Computed values

When C6H4Cl2O2S (P21/c, monoclinic) is calculated with r2SCAN+rVV10 shifted to the HSE06 gap, the n(589 nm) at 38° from the a axis is 1.68, the real part of the refractive index for E ∥ b at 589 nm is 1.90 and the refractive index at 589 nm at 39° to the c axis is 1.95.